formula	symmetry	functional	remark	result
tetragonal ZrCoIn5	P4/mmm, No. 123	r²SCAN	-	absorptive part of the interband relative permittivity at 0.5 eV 23; absorptive part of the interband relative permittivity at 0.75 eV 25; absorptive part of the interband relative permittivity at 1 eV 27; absorptive part of the interband relative permittivity at 1.25 eV 27; absorptive part of the interband relative permittivity at 1.5 eV 24; absorptive part of the interband relative permittivity at 2 eV 22
hexagonal Sc2Ni3Zn	P63/mmc, No. 194	r²SCAN	-	B_0 137 GPa
Cu2GaAl2	Pmmn	r²SCAN	-	modulus of rigidity (G) 65.4 GPa; Young's modulus (Y) 164 GPa; Poisson's ratio ν 0.26; ρ 5.71 g/cm^3; bulk modulus 111 GPa; universal anisotropic index 0.86
cubic SrCaAuAs	F-43m, No. 216	r²SCAN+rVV10	-	Bader partial charge averaged over Sr sites 1.38 e; Bader partial charge averaged over Ca sites 1.42 e; Bader partial charge averaged over Au sites -1.15 e; Bader partial charge averaged over As sites -1.65 e
monoclinic Rh8Ir2Pt	C2/m, No. 12	r²SCAN	-	spectral width of the indefinite-permittivity range 0.00 eV; ⟨ε_2^inter⟩ (800–2500 nm) 72
orthorhombic Ba4PI3	Cmmm, No. 65	r²SCAN+rVV10	-	wavelength at the reflectance minimum 660 nm; R at the reflectance dip 3 %
K2SnBr4	P21212	r²SCAN+rVV10	-	elastic stiffness C11 30.1 GPa; elastic stiffness C12 11.9 GPa; elastic stiffness C13 12.2 GPa; elastic stiffness C22 21.8 GPa; elastic stiffness C23 11.9 GPa; elastic stiffness C33 19.6 GPa
monoclinic BiAuS2	Cm, No. 8	r²SCAN+rVV10	-	band center ε_3p − E_VBM of occupied S states -2.80 eV
orthorhombic Sc5Ru6Si	Immm, No. 71	r²SCAN	-	⟨V_Bader⟩(Sc) 9.7 Å³; ⟨V_Bader⟩(Ru) 20.7 Å³; ⟨V_Bader⟩(Si) 13.5 Å³
orthorhombic DyNiC2	Amm2, No. 38	r²SCAN	-	occupation n_5d per Dy atom 2.0; occupied Dy 5d band center relative to the Fermi level -4.18 eV; occupation n_3d per Ni atom 8.7; occupied Ni 3d band center relative to the Fermi level -2.92 eV; occupation n_2p per C atom 3.3; occupied C 2p band center relative to the Fermi level -5.68 eV
tetragonal ScCo2P2	P4/nmm, No. 129	r²SCAN+SOC	-	MCA constant -0.23 MJ/m³; magnetic anisotropy ΔE -0.093 meV per magnetic atom; spin magnetization 0.10 T
orthorhombic BaYAuSi3	Fmmm, No. 69	r²SCAN	-	wavelength at the reflectance minimum 420 nm; R at the reflectance dip 42 %
trigonal SrNpVO6	P312, No. 149	r²SCAN+U	-	fully spin-polarised energy range at the top of the valence band 1.49 eV; opposite-spin CBM relative to the overall CBM 0.70 eV
monoclinic Cs2Ag2UTe4	C2/m, No. 12	r²SCAN+rVV10	-	V_zz at the Cs nucleus -4.85 ×10²¹ V/m²; cesium electric field gradient (EFG) asymmetry parameter 0.06; Cs quadrupolar coupling constant C_Q (absolute value) 0.402 MHz; frequency of the uppermost Cs NQR line 0.086 MHz; V_zz at the Ag nucleus -1.13 ×10²¹ V/m²; silver electric field gradient (EFG) asymmetry parameter 0.31
monoclinic Cr3CoAs4	P2/m, No. 10	r²SCAN	-	Co magnetic moment 0.87 μB
tetragonal CoPt2	I4/mmm, No. 139	r²SCAN	-	Co magnetic moment 2.26 μB; Pt magnetic moment 0.31 μB
tetragonal Gd5In3O	I4/mcm, No. 140	r²SCAN	metallic, and in good metals electrons carry most of the heat	bulk modulus divided by modulus of rigidity 1.80; compressional wave velocity 3.62 km s⁻¹; transverse elastic wave velocity v_t 2.05 km s⁻¹; average sound speed v_avg 2.27 km s⁻¹; Debye temperature θ_D 226 K; minimum lattice thermal conductivity κ_min 0.48 W/(m K)
hexagonal Nb6CoGa2	P-62m, No. 189	r²SCAN	-	elastic stiffness C11 301 GPa; elastic stiffness C12 122 GPa; elastic stiffness C13 137 GPa; elastic stiffness C33 277 GPa; elastic stiffness C44 89.0 GPa
monoclinic TiV2O6	Cm, No. 8	r²SCAN+U	-	bulk modulus divided by modulus of rigidity 1.90; compressional wave velocity 7.86 km s⁻¹; transverse elastic wave velocity v_t 4.37 km s⁻¹; average sound speed v_avg 4.87 km s⁻¹; Debye temperature θ_D 653 K; minimum lattice thermal conductivity κ_min 1.9 W/(m K)
Mg7Ga	P-6m2	r²SCAN	-	density of states at the Fermi level 0.35 per eV per atom
monoclinic CsZn4(BO3)(PO4)2	P21/m, No. 11	r²SCAN	-	E_hull 0.0 meV/atom; atomisation energy per atom 4.87 eV/atom; ρ 3.82 g/cm^3
SrCrF5	C2/c	r²SCAN+U	-	electron effective mass along c 0.75 m0; electron mass parallel to the b-axis 14 m0
tetragonal Sc2CuAu	P4/mmm, No. 123	r²SCAN	-	occupation n_3d per Sc atom 1.9; occupied Sc 3d band center relative to the Fermi level -2.11 eV; occupation n_3d per Cu atom 9.7; occupied Cu 3d band center relative to the Fermi level -3.11 eV; occupation n_5d per Au atom 9.5; occupied Au 5d band center relative to the Fermi level -5.44 eV
orthorhombic Na2LiHgCl5	Cmc21, No. 36	r²SCAN+rVV10	-	volume 22.4 Å³ per atom